DFT results

[HSE06 on r²SCAN geometries] amorphous In-Ga-O with In:Ga = 1:2, O atom (neighbours Ga at 1.87 Å (which has 4 O), Ga at 1.91 Å (4 O), Ga at 1.98 Å (4 O); H at 2.28 Å; 2.28 Å from the defect) at interstitial H (charge 0; as H on metal; nearest metals Ga at 2.1 Å, Ga at 2.5 Å, In at 2.5 Å, Ga at 2.6 Å and Ga at 3.1 Å) (remark: a learned potential made the glass; this form is never the stable one in HSE06): s-like net spin within the atom's PAW radius = 0.004 electrons, atomic p spin population (PAW sphere) = 0.057 electrons
[LAK on r²SCAN geometries] InGaZnO₄ (amorphous, low density, 5.24 g/cm³), O atom (neighbours Ga at 1.82 Å (which has 4 O), Ga at 1.87 Å (3 O), In at 2.24 Å (6 O); 3.09 Å from the defect) at an O vacancy (charge +1; the missing O was bonded to 2 Ga and 1 Zn; nearest metals Zn at 1.8 Å, Ga at 1.8 Å, Ga at 2.8 Å, Ga at 3.7 Å and In at 3.9 Å) (remark: a learned potential made the glass; this form is never the stable one in HSE06): s-like net spin within the atom's PAW radius = 0.006 electrons, atomic p spin population (PAW sphere) = 0.059 electrons
[DFT-r2SCAN] a-InGaZnO (In:Ga:Zn = 5:1:6), In atom (neighbours O at 2.08, 2.10, 2.12, 2.17 and 2.18 Å; nearest metal In at 3.09 Å; 4.69 Å from the defect) at an O vacancy (charge +1; the missing O was bonded to 4 Zn; nearest metals Zn at 1.8 Å, Zn at 1.8 Å, Zn at 1.9 Å, Zn at 2.1 Å and Ga at 3.4 Å) (remark: a learned potential made the glass; it may ionize in a larger cell; this form is never the stable one in HSE06): s-like net spin within the atom's PAW radius = 0.004 electrons, atomic p spin population (PAW sphere) = 0.003 electrons, d contribution to the atomic spin moment inside the PAW sphere = 0.001 electrons
[HSE06 on r²SCAN geometries] a-InGaZnO (In:Ga:Zn = 1:1:4), Ga atom (neighbours O at 1.83, 1.83 and 1.87 Å; nearest metal Zn at 2.88 Å; 1.66 Å from the defect) with the most spin in its sphere at an O vacancy (charge +1; the missing O was bonded to 1 Ga and 2 Zn; nearest metals Ga at 1.7 Å, Zn at 1.9 Å, Zn at 2.8 Å, Ga at 3.3 Å and Zn at 3.4 Å) (remark: a learned potential made the glass; this form is never the stable one in HSE06): s-like net spin within the atom's PAW radius = 0.070 electrons, atomic p spin population (PAW sphere) = 0.097 electrons, d contribution to the atomic spin moment inside the PAW sphere = 0.012 electrons
[DFT-r2SCAN] a-InGaZnO (In:Ga:Zn = 1:3:2), Zn atom (neighbours O at 1.94, 1.98, 2.09 and 2.44 Å; nearest metal In at 2.95 Å; 2.01 Å from the defect) at an O vacancy (charge +1; the missing O was bonded to 1 In, 1 Ga and 1 Zn; nearest metals Ga at 1.7 Å, Zn at 2.0 Å, In at 2.5 Å, Ga at 3.1 Å and In at 3.4 Å) (remark: a learned potential made the glass; this form is never the stable one in HSE06): s-like net spin within the atom's PAW radius = 0.025 electrons, atomic p spin population (PAW sphere) = 0.036 electrons, d contribution to the atomic spin moment inside the PAW sphere = 0.012 electrons
[LAK on r²SCAN geometries] a-InGaZnO (In:Ga:Zn = 1:4:1), Ga atom (neighbours O at 1.83, 1.84, 1.88 and 1.92 Å; nearest metal Ga at 3.10 Å; 4.45 Å from the defect) at an O vacancy holding one H (charge 0; as H on metal; the missing O was bonded to 2 Ga and 1 Zn; nearest metals Ga at 1.8 Å, Ga at 2.0 Å, Zn at 2.1 Å, Ga at 2.9 Å and Ga at 3.6 Å) (remark: a learned potential made the glass; it may ionize in a larger cell; this form is never the stable one in HSE06): s-like net spin within the atom's PAW radius = 0.009 electrons, atomic p spin population (PAW sphere) = 0.006 electrons, d contribution to the atomic spin moment inside the PAW sphere = 0.001 electrons
[HSE06 on r²SCAN geometries] amorphous Ga-Zn-O with Ga:Zn = 2:1, H atom (neighbours Zn at 1.71 Å (which has 4 O), Ga at 1.91 Å (5 O); nearest O at 2.35 and 2.36 Å) with the most spin in its sphere at interstitial H (charge 0; as H on metal; nearest metals Zn at 1.7 Å, Ga at 1.9 Å, Ga at 2.6 Å, Zn at 2.8 Å and Ga at 3.4 Å) (remark: a learned potential made the glass; the structure isn't a minimum in HSE06; this form is never the stable one in HSE06): s-like net spin within the atom's PAW radius = 0.259 electrons
[HSE06 on r²SCAN geometries] a-InGaZnO (In:Ga:Zn = 3:2:1), In atom (neighbours O at 2.09, 2.18, 2.22, 2.22, 2.22 and 2.41 Å; nearest metal Ga at 3.26 Å; 6.27 Å from the defect) at an O vacancy holding one H (charge 0; as H on metal; the missing O was bonded to 1 In, 1 Ga and 1 Zn; nearest metals Zn at 1.9 Å, Ga at 1.9 Å, In at 2.2 Å, Ga at 3.3 Å and Ga at 3.8 Å) (remark: a learned potential made the glass; this form is never the stable one in HSE06): s-like net spin within the atom's PAW radius = 0.004 electrons, atomic p spin population (PAW sphere) = 0.002 electrons, d contribution to the atomic spin moment inside the PAW sphere = 0.001 electrons
[DFT-r2SCAN] a-InGaZnO (In:Ga:Zn = 3:1:2), In atom (neighbours O at 2.14, 2.16, 2.18, 2.19, 2.27 and 2.28 Å; nearest metal Zn at 3.24 Å; 4.91 Å from the defect) at an O vacancy (charge +1; the missing O was bonded to 3 In; nearest metals In at 2.1 Å, In at 2.3 Å, In at 3.0 Å, Zn at 3.4 Å and Zn at 3.4 Å) (remark: a learned potential made the glass; it may ionize in a larger cell; this form is never the stable one in HSE06): s-like net spin within the atom's PAW radius = 0.003 electrons, atomic p spin population (PAW sphere) = 0.001 electrons, d contribution to the atomic spin moment inside the PAW sphere = 0.001 electrons
[DFT-r2SCAN] amorphous Ga-Zn-O with Ga:Zn = 1:2, Zn atom (neighbours O at 1.90, 1.94 and 2.11 Å; nearest metal Ga at 2.61 Å; 5.11 Å from the defect) at an O vacancy holding one H (charge 0; as H on metal; the missing O was bonded to 1 Ga and 2 Zn; nearest metals Zn at 1.4 Å, Zn at 2.0 Å, Ga at 2.6 Å, Ga at 3.2 Å and Zn at 3.5 Å) (remark: a learned potential made the glass; this form is never the stable one in HSE06): s-like net spin within the atom's PAW radius = 0.049 electrons, atomic p spin population (PAW sphere) = 0.057 electrons, d contribution to the atomic spin moment inside the PAW sphere = 0.019 electrons
[DFT-r2SCAN] a-InGaZnO (In:Ga:Zn = 1:1:2), Zn atom (neighbours O at 1.93, 1.94, 1.97 and 2.33 Å; nearest metal Zn at 2.59 Å; 2.06 Å from the defect) at an O vacancy (charge +1; the missing O was bonded to 1 Ga and 3 Zn; nearest metals Ga at 1.8 Å, Zn at 2.1 Å, Zn at 2.2 Å, Zn at 2.2 Å and In at 2.9 Å) (remark: a learned potential made the glass; it may ionize in a larger cell; this form is never the stable one in HSE06): s-like net spin within the atom's PAW radius = 0.010 electrons, atomic p spin population (PAW sphere) = 0.010 electrons, d contribution to the atomic spin moment inside the PAW sphere = 0.007 electrons
[LAK on r²SCAN geometries] amorphous In-Zn-O with In:Zn = 1:5, In atom (neighbours O at 2.08, 2.09, 2.09 and 2.11 Å; nearest metal Zn at 2.99 Å; 2.49 Å from the defect) at an O vacancy (charge +1; the missing O was bonded to 1 In and 4 Zn; nearest metals Zn at 2.0 Å, Zn at 2.0 Å, Zn at 2.0 Å, In at 2.5 Å and Zn at 2.7 Å) (remark: a learned potential made the glass; it may ionize in a larger cell; this form is never the stable one in HSE06): s-like net spin within the atom's PAW radius = 0.002 electrons, atomic p spin population (PAW sphere) = 0.001 electrons, d contribution to the atomic spin moment inside the PAW sphere = 0.003 electrons
[HSE06 on r²SCAN geometries] a-InGaZnO (In:Ga:Zn = 2:1:1), Zn atom (neighbours O at 1.87, 1.88 and 1.99 Å; nearest metal Ga at 2.98 Å; 1.96 Å from the defect) at an O vacancy (charge +1; the missing O was bonded to 1 Ga and 2 Zn; nearest metals Ga at 1.8 Å, Zn at 2.0 Å, Zn at 2.8 Å, Zn at 3.0 Å and Zn at 3.3 Å) (remark: a learned potential made the glass; this form is never the stable one in HSE06): s-like net spin within the atom's PAW radius = 0.007 electrons, atomic p spin population (PAW sphere) = 0.025 electrons, d contribution to the atomic spin moment inside the PAW sphere = 0.018 electrons
[LAK on r²SCAN geometries] a-InGaZnO (In:Ga:Zn = 1:2:1), In atom (neighbours O at 2.10, 2.12, 2.16, 2.19, 2.20 and 2.23 Å; nearest metal Ga at 2.92 Å; 4.33 Å from the defect) at an O vacancy (charge +1; the missing O was bonded to 1 In and 2 Ga; nearest metals In at 1.7 Å, Ga at 2.0 Å, Ga at 2.0 Å, Ga at 3.6 Å and Ga at 3.8 Å) (remark: a learned potential made the glass; this form is never the stable one in HSE06): s-like net spin within the atom's PAW radius = 0.002 electrons, atomic p spin population (PAW sphere) = -0.001 electrons, d contribution to the atomic spin moment inside the PAW sphere = 0.001 electrons
[HSE06 on r²SCAN geometries] amorphous Ga-Zn-O with Ga:Zn = 5:1, H atom (neighbours Ga at 1.55 Å (which has 3 O), Ga at 2.18 Å (3 O); nearest O at 2.46 and 2.74 Å) at an O vacancy holding one H (charge 0; as H on metal; the missing O was bonded to 3 Ga; nearest metals Ga at 1.7 Å, Ga at 1.8 Å, Ga at 2.0 Å, Ga at 3.2 Å and Ga at 3.5 Å) (remark: a learned potential made the glass; this form is never the stable one in HSE06): s-like net spin within the atom's PAW radius = 0.027 electrons
[DFT-r2SCAN] a-InGaZnO (In:Ga:Zn = 1:3:6), Zn atom (neighbours O at 1.89, 1.95 and 2.00 Å; H at 1.67 Å; nearest metal Zn at 3.01 Å; 1.67 Å from the defect) at an O vacancy holding one H (charge 0; as H on metal; the missing O was bonded to 1 In, 2 Ga and 1 Zn; nearest metals Ga at 1.7 Å, Ga at 1.9 Å, Zn at 1.9 Å, In at 2.6 Å and Ga at 3.2 Å) (remark: a learned potential made the glass; this form is never the stable one in HSE06): s-like net spin within the atom's PAW radius = 0.008 electrons, atomic p spin population (PAW sphere) = 0.013 electrons, d contribution to the atomic spin moment inside the PAW sphere = 0.015 electrons
[DFT-r2SCAN] amorphous form of Ga₂O₃, Ga atom (neighbours O at 1.89, 1.91, 1.92, 1.97 and 2.07 Å; nearest metal Ga at 2.86 Å; 4.48 Å from the defect) at an O vacancy (charge +1; the missing O was bonded to 3 Ga; nearest metals Ga at 1.8 Å, Ga at 2.1 Å, Ga at 3.0 Å, Ga at 3.2 Å and Ga at 3.3 Å) (remark: a learned potential made the glass; this form is never the stable one in HSE06): s-like net spin within the atom's PAW radius = 0.001 electrons, atomic p spin population (PAW sphere) = 0.001 electrons, d contribution to the atomic spin moment inside the PAW sphere = 0.000 electrons
[HSE06 on r²SCAN geometries] amorphous In-Ga oxide (In:Ga = 1:1), In atom (neighbours O at 2.06, 2.11, 2.20, 2.23 and 2.43 Å; nearest metal Ga at 3.08 Å; 2.0 Å from the defect) at an O vacancy (charge +1; the missing O was bonded to 2 In and 1 Ga; nearest metals In at 1.9 Å, In at 2.0 Å, Ga at 2.3 Å, Ga at 3.6 Å and Ga at 3.6 Å) (remark: a learned potential made the glass; this form is never the stable one in HSE06): s-like net spin within the atom's PAW radius = 0.036 electrons, atomic p spin population (PAW sphere) = 0.031 electrons, d contribution to the atomic spin moment inside the PAW sphere = 0.008 electrons
[LAK on r²SCAN geometries] amorphous In-Zn-O with In:Zn = 1:1, In atom (neighbours O at 2.07, 2.11, 2.16, 2.16 and 2.25 Å; nearest metal Zn at 2.91 Å; 5.29 Å from the defect) at an O vacancy (charge +1; the missing O was bonded to 2 In and 3 Zn; nearest metals Zn at 1.9 Å, In at 2.2 Å, Zn at 2.4 Å, Zn at 2.6 Å and In at 2.6 Å) (remark: a learned potential made the glass; it may ionize in a larger cell; this form is never the stable one in HSE06): s-like net spin within the atom's PAW radius = 0.003 electrons, atomic p spin population (PAW sphere) = 0.003 electrons, d contribution to the atomic spin moment inside the PAW sphere = 0.001 electrons
[LAK on r²SCAN geometries] amorphous Ga-Zn-O with Ga:Zn = 1:5, O atom (neighbours Ga at 1.87 Å (which has 3 O), Zn at 2.04 Å (4 O), Zn at 2.04 Å (4 O), Zn at 2.14 Å (4 O); 3.43 Å from the defect) at an O vacancy (charge +1; the missing O was bonded to 1 Ga and 3 Zn; nearest metals Ga at 1.7 Å, Zn at 1.8 Å, Zn at 2.8 Å, Zn at 2.8 Å and Zn at 3.1 Å) (remark: a learned potential made the glass; this form is never the stable one in HSE06): s-like net spin within the atom's PAW radius = 0.004 electrons, atomic p spin population (PAW sphere) = 0.053 electrons
[HSE06 on r²SCAN geometries] amorphous In-Zn-O with In:Zn = 1:2, In atom (neighbours O at 2.08, 2.14, 2.14, 2.18 and 2.24 Å; nearest metal Zn at 2.93 Å; 7.38 Å from the defect) at an O vacancy (charge +1; the missing O was bonded to 1 In and 3 Zn; nearest metals In at 2.2 Å, Zn at 2.4 Å, Zn at 2.5 Å, Zn at 2.6 Å and Zn at 3.3 Å) (remark: a learned potential made the glass; the structure isn't a minimum in HSE06; it may ionize in a larger cell; this form is never the stable one in HSE06): s-like net spin within the atom's PAW radius = 0.000 electrons, atomic p spin population (PAW sphere) = 0.000 electrons, d contribution to the atomic spin moment inside the PAW sphere = 0.000 electrons
[HSE06 on r²SCAN geometries] amorphous In-Ga oxide (In:Ga = 1:5), H atom (neighbours Ga at 1.66 Å (which has 4 O), Ga at 1.77 Å (4 O); nearest O at 2.62 and 2.66 Å) at an O vacancy holding one H (charge 0; as H on metal; the missing O was bonded to 3 Ga; nearest metals Ga at 1.8 Å, Ga at 1.8 Å, Ga at 2.4 Å, Ga at 3.4 Å and Ga at 3.5 Å) (remark: a learned potential made the glass; this form is never the stable one in HSE06): s-like net spin within the atom's PAW radius = 0.001 electrons
[HSE06 on r²SCAN geometries] a-InGaZnO (In:Ga:Zn = 4:1:1), O atom (neighbours In at 2.11 Å (which has 5 O), In at 2.15 Å (5 O), In at 2.19 Å (6 O); 2.65 Å from the defect) at an O vacancy holding one H (charge 0; as H on metal; the missing O was bonded to 3 In and 1 Zn; nearest metals In at 1.9 Å, Ga at 1.9 Å, In at 2.5 Å, In at 3.0 Å and Zn at 3.0 Å) (remark: a learned potential made the glass; the structure isn't a minimum in HSE06; it may ionize in a larger cell; this form is never the stable one in HSE06): s-like net spin within the atom's PAW radius = 0.005 electrons, atomic p spin population (PAW sphere) = 0.070 electrons
[DFT-r2SCAN] amorphous In-Ga-O with In:Ga = 3:1, O atom (neighbours In at 2.12 Å (which has 5 O), In at 2.21 Å (5 O), In at 2.34 Å (5 O), In at 2.36 Å (6 O); 3.26 Å from the defect) at an O vacancy (charge +1; the missing O was bonded to 1 In and 2 Ga; nearest metals Ga at 1.7 Å, In at 2.1 Å, Ga at 2.4 Å, Ga at 2.7 Å and Ga at 3.5 Å) (remark: a learned potential made the glass; this form is never the stable one in HSE06): s-like net spin within the atom's PAW radius = 0.005 electrons, atomic p spin population (PAW sphere) = 0.049 electrons
[DFT-r2SCAN] amorphous Ga-Zn-O with Ga:Zn = 1:1, Zn atom (neighbours O at 1.93, 1.94, 1.96 and 2.28 Å; nearest metal Zn at 2.84 Å; 2.06 Å from the defect) at an O vacancy (charge +1; the missing O was bonded to 1 Ga and 3 Zn; nearest metals Zn at 1.9 Å, Zn at 2.0 Å, Zn at 2.1 Å, Ga at 2.1 Å and Ga at 3.2 Å) (remark: a learned potential made the glass; this form is never the stable one in HSE06): s-like net spin within the atom's PAW radius = 0.014 electrons, atomic p spin population (PAW sphere) = 0.015 electrons, d contribution to the atomic spin moment inside the PAW sphere = 0.007 electrons